We ran r2SCAN+rVV10 on AsP₃ in Cm (600 K) and found that its median heat-carrier MFP is 31 nm, its median group velocity of heat-carrying phonons is 3.0 km s⁻¹ and its median heat-carrier lifetime is 9.3 ps.